amorphous HfO2 film surface with an areal OH density of 6.7/nm², reaction O-H* + HfCp2Me2 → O-Hf(C5H5)Me2* + CpH (HfCp2Me2 = bis(cyclopentadienyl)dimethylhafnium) at a full inhibitor layer of bis(dimethylamino)dimethylsilane (bound by SiMe2(NMe2)2 + H* → SiC4H12N* + C2H7N; 1.7 per nm²), less one molecule per cell,, 1.19 nm² supercell
functional: rev-vdW-DF2//r²SCAN+rVV10
remark: not checked against measurements; from a constrained structure, not a true saddle; one patch of a glass that a learned potential made
apparent barrier (transition state vs. separated reactants): 0.87 eV
activation barrier relative to the adsorbed state: 1.87 eV
TS energy on the inhibited surface relative to that on the uninhibited surface, each at its best site: 0.64 eV

pristine (100) surface of TiN, reaction [C6H6N]* + RuCp2 → C5H5* + [C6H6N]Ru(C5H5) (RuCp2 = bis(cyclopentadienyl)ruthenium) at a full inhibitor layer of aniline (bound by aniline → C6H6N* + ½ H2; 4.5 per nm²), less one molecule per cell,, 1.78 nm² supercell
functional: optB88-vdW//r²SCAN+rVV10
remark: not checked against measurements; from a constrained structure, not a true saddle
apparent barrier (transition state vs. separated reactants): 3.57 eV
activation barrier relative to the adsorbed state: 5.08 eV

amorphous SiO2 film surface with an areal OH density of 4.1/nm², reaction O-[C3H9Si]* + WCl5 → O-WCl4* + [C3H9Si]Cl at a full inhibitor layer of (dimethylamino)trimethylsilane (bound by SiMe3(NMe2) + H* → SiC3H9* + C2H7N; 2.8 per nm²), less one molecule per cell,, 1.45 nm² supercell
functional: HSE06-D3(BJ)//r²SCAN+rVV10
remark: not checked against measurements; an unconfirmed saddle; one patch of a glass that a learned potential made; the slab has a lower form
apparent barrier (transition state vs. separated reactants): 0.82 eV
activation barrier relative to the adsorbed state: 1.81 eV

bare tungsten(110), reaction Hf(NMe2)4 → C8H23HfN4* + H* (by C-H scission; Hf(NMe2)4 = tetrakis(dimethylamido)hafnium) at a full inhibitor layer of (diethylamino)trimethylsilane (bound by SiMe3(NEt2) → SiC7H18N* + ½ H2; 2.0 per nm²), 1.48 nm² supercell
functional: optB88-vdW//r²SCAN+rVV10
remark: not checked against measurements; an unconfirmed saddle; the inhibitors move aside, over an unknown barrier
apparent barrier (transition state vs. separated reactants): 0.44 eV
TS energy on the inhibited surface relative to that on the uninhibited surface, each at its best site: 3.36 eV

amorphous Al2O3 with 7.2 OH per nm², reaction AlMe3 → AlMe2* + Me* (AlMe3 = trimethylaluminium) at a full inhibitor layer of aniline (bound by aniline + OH* → C6H6N* + H2O; 4.5 per nm²), less one molecule per cell,, 1.11 nm² cell
functional: r²SCAN+rVV10
remark: not checked against measurements; one patch of a glass that a learned potential made; the slab has a lower form
apparent barrier (transition state vs. separated reactants): -0.53 eV
activation barrier relative to the adsorbed state: 0.48 eV
TS energy on the inhibited surface relative to that on the uninhibited surface, each at its best site: 0.76 eV
ΔE, separated reactants → adsorbed products: -1.19 eV

HfSiO4 glass, reaction Si-O + H2 → Si-H + H-O of one molecule with one Si-O bond, lowest obtained in a survey of bonds of the same type
functional: r²SCAN+rVV10
remark: barely checked against measurements; a learned potential made the glass; probably about 0.2 eV too low, to judge by coupled cluster on molecules; the search is unsure in glasses with a metal; the attacked bond doesn't fully break
energy of the transition state with respect to the separated reactants (free molecule and glass): 1.46 eV

amorphous Si2N2O, reaction Si-N + NH3 → Si-NH2 + H-N of one molecule with one Si-N bond, at one 1.79 Å bond picked for a low transition state, with the attacked Si bonded to 4 N, and the leaving N to 3 Si at angles of 93° and 156° to the bond
functional: rev-vdW-DF2 on r²SCAN+rVV10 geometries
remark: barely checked against measurements; a learned potential made the glass; probably about 0.2 eV too low, to judge by coupled cluster on molecules
energy of the transition state with respect to the separated reactants (free molecule and glass): 0.29 eV
E_act with respect to the molecule's most favorable state next to the bond: 0.55 eV

bare Mo(110), reaction MoCp2H2 → MoH(C5H5)2* + H* (MoCp2H2 = bis(cyclopentadienyl)dihydridomolybdenum) at a full inhibitor layer of (dimethylamino)trimethylsilane (bound by SiMe3(NMe2) → SiC5H14N* + ½ H2; 2.0 per nm²), less one molecule per cell,, 1.54 nm² cell
functional: optB88-vdW//r²SCAN+rVV10
remark: not checked against measurements; from a constrained structure, not a true saddle; the true top may be higher
apparent barrier (transition state vs. separated reactants): -2.67 eV
TS energy on the inhibited surface relative to that on the uninhibited surface, each at its best site: 0.08 eV

bare copper(111), reaction Ru(EtCp)2 → C14H17Ru* + H* (by C-H scission; Ru(EtCp)2 = bis(ethylcyclopentadienyl)ruthenium) at a full inhibitor layer of acetic acid (bound by AcOH → C2H3O2* + ½ H2; 6.7 per nm²), less one molecule per cell,, 1.48 nm² supercell
functional: rev-vdW-DF2//r²SCAN+rVV10
remark: not checked against measurements; an unconfirmed saddle; the inhibitors move aside, over an unknown barrier
apparent barrier (transition state vs. separated reactants): 1.32 eV
activation barrier relative to the adsorbed state: 1.91 eV
TS energy on the inhibited surface relative to that on the uninhibited surface, each at its best site: 0.98 eV

hydrogenated amorphous silicon carbonitride (SiCN:H) with 21% H (modelled as Si46N32C26H28), reaction Si-C + H2O → Si-OH + H-C of one molecule with one Si-C bond, at one 2.08 Å bond picked as typical, with the attacked Si bonded to 1 H, 1 N and 2 C, and the leaving C to 1 H and 3 Si at angles of 93°, 120° and 138° to the bond
functional: r²SCAN on r²SCAN+rVV10 geometries
remark: barely checked against measurements; the glass is a bond-switching model; this glass's gap and easiest reactions may be those of defects; probably about 0.2 eV too low, to judge by coupled cluster on molecules
energy of the transition state with respect to the separated reactants (free molecule and glass): 1.60 eV
E_act with respect to the molecule's most favorable state next to the bond: 1.21 eV

TiO2 glass, reaction Ti-O + H2 → Ti-H + H-O of one molecule with one Ti-O bond, single reaction site picked for a low TS: breaking bond 1.83 Å, first shell of attacked Ti 6 O, first shell of leaving O 2 Ti, angle at leaving atom 146°
functional: PBE0-D3(BJ) on r²SCAN+rVV10 geometries
remark: barely checked against measurements; a learned potential made the glass; other bonds change too; probably about 0.2 eV too low, to judge by coupled cluster on molecules; the search is unsure in glasses with a metal; reducing the cations instead may be far more favourable; the attacked bond doesn't fully break; a higher saddle may lie on the way
energy of the transition state with respect to the separated reactants (free molecule and glass): 1.11 eV
E_act with respect to the molecule's most favorable state next to the bond: 0.87 eV

hydroxylated m-ZrO2(-111), bridging OH coverage 4.5 nm⁻², reaction [C4H10O3P]H* + MoO2Cl2 → [C4H10O3P]MoO2Cl* + HCl at a full inhibitor layer of butylphosphonic acid (bound by BuPO3H2 + OH* → PC4H10O3* + H2O; 4.5 per nm²), 1.33 nm² supercell
functional: r²SCAN+rVV10
remark: not checked against measurements; an unconfirmed saddle; the reference layer relaxed to a lower form
apparent barrier (transition state vs. separated reactants): 0.24 eV
activation barrier relative to the adsorbed state: 0.77 eV

amorphous WO3 with 4.1 OH per nm² (a model of tungsten's native oxide), reaction MoCl5 → MoCl4* + Cl* at a full inhibitor layer of butanethiol (bound by BuSH + OH* → C4H9S* + H2O; 4.1 per nm²), less one molecule per cell,, 1.46 nm² cell
functional: r²SCAN+rVV10
remark: not checked against measurements; from a constrained structure, not a true saddle; one patch of a glass that a learned potential made
apparent barrier (transition state vs. separated reactants): 0.15 eV
activation barrier relative to the adsorbed state: 1.49 eV
TS energy on the inhibited surface relative to that on the uninhibited surface, each at its best site: 0.88 eV

Cu2O(100) with a bridging OH density of 5.6 nm⁻², as a model of the native oxide on Cu, reaction [C4H9S]* + Ru(tmm)(CO)3 → [C4H9S]Ru(tmm)(CO)2* + CO (Ru(tmm)(CO)3 = tricarbonyl(trimethylenemethane)ruthenium) at a full inhibitor layer of butanethiol (bound by BuSH + OH* → C4H9S* + H2O; 5.6 per nm²), less one molecule per cell,, 1.43 nm² supercell
functional: rev-vdW-DF2//r²SCAN+rVV10
remark: not checked against measurements; from a constrained structure, not a true saddle
apparent barrier (transition state vs. separated reactants): 3.89 eV
activation barrier relative to the adsorbed state: 4.37 eV

bare ruthenium(0001), reaction Ru(tmm)(CO)3 → C7H5O3Ru* + H* (by C-H scission; Ru(tmm)(CO)3 = tricarbonyl(trimethylenemethane)ruthenium) at a full inhibitor layer of iodoethane (bound by EtI → C2H4* + I* + ½ H2; 2.5 per nm²), 1.57 nm² supercell
functional: optB88-vdW//r²SCAN+rVV10
remark: not checked against measurements; an unconfirmed saddle
apparent barrier (transition state vs. separated reactants): 0.75 eV
activation barrier relative to the adsorbed state: 1.47 eV
TS energy on the inhibited surface relative to that on the uninhibited surface, each at its best site: 3.48 eV

SiOCN (amorphous, 11 at% H, model formula Si40O40N18C10H14), reaction Si-C + HF → Si-F + H-C of one molecule with one Si-C bond, arithmetic mean across 3 typical bonds
functional: PBE0-D3(BJ) on r²SCAN+rVV10 geometries
remark: barely checked against measurements; the glass is a bond-switching model; probably about 0.2 eV too low, to judge by coupled cluster on molecules
energy of the transition state with respect to the separated reactants (free molecule and glass): 1.65 eV
E_act with respect to the molecule's most favorable state next to the bond: 1.57 eV